Simulation summary

At the PBE level, TlFeO3 (R-3c) (remark: doubtful) shows a volumetric mass density of 9.018 g cm⁻³. According to PBE, K2AuInBr6 (Fm-3m) has a volumetric mass density of 4.275 g cm⁻³, an avg. NN distance r_NN of 2.992 Å, a unit-cell parameter a of 11.05 Å and an average distance from the K site to its 12 nearest neighbors of 3.908 Å. At the PBE level, cubic thallium iodide shows a volumetric mass density of 6.989 g cm⁻³, an avg. NN distance r_NN of 3.711 Å, a unit-cell parameter a of 4.286 Å and an average distance from the Tl site to its 8 nearest neighbors of 3.711 Å. Measurements on TlI (Pm-3m) find a density of 7.45 g/cm³ (red cubic) and a = 4.2 Å (CsCl type, 298 K). According to PBEsol, PdCoSi4 (P4/mmm) has a volumetric mass density of 5.504 g cm⁻³, an avg. NN distance r_NN of 2.337 Å, a unit-cell parameter a of 3.787 Å, a c of 5.840 Å and an average distance from the Pd site to its 8 nearest neighbors of 2.479 Å. According to r2SCAN, Al2AsSb (P3m1) has a volumetric mass density of 3.985 g cm⁻³, an avg. NN distance r_NN of 2.522 Å, a unit-cell parameter a of 4.180 Å, a c of 6.903 Å and an average distance from the Al site to its 4 nearest neighbors of 2.571 Å. At the PBEsol level, Fe2CoPd (P4/mmm) shows a volumetric mass density of 9.496 g cm⁻³, an avg. NN distance r_NN of 2.479 Å, a unit-cell parameter a of 2.694 Å, a c of 6.673 Å and an average distance from the Pd site to its 14 nearest neighbors of 2.761 Å. At the r2SCAN level, PbZnSSe (P4/mmm) shows a volumetric mass density of 6.807 g cm⁻³, an avg. NN distance r_NN of 2.780 Å, a unit-cell parameter a of 4.103 Å, a c of 5.559 Å and an average distance from the Zn site to its 6 nearest neighbors of 2.861 Å. According to PBEsol, CoCuAl4O8 (F-43m) has a volumetric mass density of 4.499 g cm⁻³, an avg. NN distance r_NN of 1.916 Å, a unit-cell parameter a of 8.088 Å and an average distance from the Al site to its 6 nearest neighbors of 1.917 Å. According to r2SCAN, TaSi3C2Ge2 (Pm) has a volumetric mass density of 5.781 g cm⁻³, an avg. NN distance r_NN of 2.052 Å, a unit-cell parameter a of 5.134 Å, a cell parameter along the b axis of 3.270 Å, a c of 7.448 Å and a lattice parameter β (conventional cell) of 93.47 degrees. According to PBE, rocksalt aluminum antimonide (Fm-3m) has a volumetric mass density of 5.158 g cm⁻³, an avg. NN distance r_NN of 2.882 Å, a unit-cell parameter a of 5.764 Å and a shortest Al–X distance (X any atom) of 2.882 Å. In experiments on AlSb (cubic, F-43m), the density is 4.26 g/cm³ (298 K). At the PBE level, CuIn (P4/mmm) (Cmmm starting structure) shows a volumetric mass density of 8.300 g cm⁻³, an avg. NN distance r_NN of 2.872 Å, a unit-cell parameter a of 3.101 Å, a c of 3.712 Å and a shortest Cu–X distance (X any atom) of 2.872 Å. According to PBEsol, MgCd3Mn4O8 (P3m1) (remark: not the ground state) has a volumetric mass density of 5.263 g cm⁻³, an avg. NN distance r_NN of 2.031 Å, a unit-cell parameter a of 6.825 Å, a c of 5.548 Å and an average distance from the Mn site to its 4 nearest neighbors of 2.035 Å. According to PBEsol, CuWO3 (Pm-3m) has a volumetric mass density of 8.512 g cm⁻³, an avg. NN distance r_NN of 2.091 Å, a unit-cell parameter a of 3.863 Å and an average distance from the Cu site to its 12 nearest neighbors of 2.731 Å. According to PBEsol, Al2NAs (Pm) has a volumetric mass density of 3.753 g cm⁻³, an avg. NN distance r_NN of 2.066 Å, a unit-cell parameter a of 6.115 Å, a cell parameter along the b axis of 3.528 Å, a c of 11.72 Å and a lattice parameter β (conventional cell) of 90.25 degrees. According to LDA, MgMn2Se4 (Fd-3m) has a volumetric mass density of 5.473 g cm⁻³, an avg. NN distance r_NN of 2.440 Å, a unit-cell parameter a of 10.30 Å and an average distance from the Se site to its 4 nearest neighbors of 2.447 Å. At the PBE+D3(BJ) level, TaZrSe4 (P-3m1) shows a volumetric mass density of 7.155 g cm⁻³, an avg. NN distance r_NN of 2.644 Å, a unit-cell parameter a of 3.535 Å and an average distance from the Zr site to its 6 nearest neighbors of 2.669 Å. According to PBE, Ga2NSb (P3m1) has a volumetric mass density of 5.785 g cm⁻³, an avg. NN distance r_NN of 2.176 Å, a unit-cell parameter a of 3.666 Å, a c of 6.787 Å and an average distance from the N site to its 4 nearest neighbors of 2.113 Å. At the PBEsol level, hexagonal close-packed lanthanum shows a volumetric mass density of 6.689 g cm⁻³, an avg. NN distance r_NN of 3.649 Å, a unit-cell parameter a of 3.658 Å, a c of 5.950 Å and an average distance from the La site to its 12 nearest neighbors of 3.654 Å. When La (hexagonal, P63/mmc) is measured, the density is 6.145 g/cm³ (293 K). According to PBEsol, Cs2LiBiCl6 (P4/mmm) has a volumetric mass density of 3.733 g cm⁻³, an avg. NN distance r_NN of 2.812 Å, a unit-cell parameter a of 5.346 Å, a c of 10.81 Å and an average distance from the Cl site to its 2 nearest neighbors of 2.683 Å. At the r2SCAN level, PtCo2Si6 (P-3m1) shows a volumetric mass density of 6.553 g cm⁻³, an avg. NN distance r_NN of 2.288 Å, a unit-cell parameter a of 3.799 Å, a c of 9.760 Å and an average distance from the Pt site to its 8 nearest neighbors of 2.489 Å. At the r2SCAN level, HfSiC2 (P3m1) shows a volumetric mass density of 7.315 g cm⁻³, an avg. NN distance r_NN of 1.972 Å, a unit-cell parameter a of 3.321 Å, a c of 21.92 Å and an average distance from the Hf site to its 4 nearest neighbors of 2.118 Å. According to PBEsol, HgMgSeTe (P4/mmm) has a volumetric mass density of 7.334 g cm⁻³, an avg. NN distance r_NN of 2.879 Å, a unit-cell parameter a of 4.071 Å, a c of 5.894 Å and an average distance from the Mg site to its 6 nearest neighbors of 2.902 Å. According to PBEsol, GdIn (Pm-3m) has a volumetric mass density of 8.626 g cm⁻³, an avg. NN distance r_NN of 3.240 Å, a unit-cell parameter a of 3.741 Å and an average distance from the In site to its 8 nearest neighbors of 3.240 Å. Experiment gives it a = 3.83 Å (CsCl type, X-ray diffraction). At the rev-vdW-DF2 level, AsSb (Cmc2_1) shows a volumetric mass density of 6.122 g cm⁻³, an avg. NN distance r_NN of 2.703 Å, a unit-cell parameter a of 4.070 Å, a cell parameter along the b axis of 11.64 Å, a c of 4.504 Å and an average distance from the Sb site to its 3 nearest neighbors of 2.724 Å. When AsSb (hexagonal, R-3m) is measured, the density is 6 g/cm³ (298 K).